| Compound | System | Theory | Remark | ¹⁹F isotropic hfc constant [MHz] | Anisotropic hf coupling A_aniso of ¹⁹F (A∥ = A_iso + 2A_aniso) [MHz] |
|---|---|---|---|---|---|
| hafnon (hafnium orthosilicate) | nearest-neighbor F_O–V_O pair, charge -2, spin 1/2, about Cs symmetry, nucleus: F with 2 Hf at 2.06 to 2.23 Å, part of the defect, 4.36 Å from the atom with the most spin | HSE06 | in a test radical the isotropic part was over 25% off the all-electron value | -33.7 | -3.25 |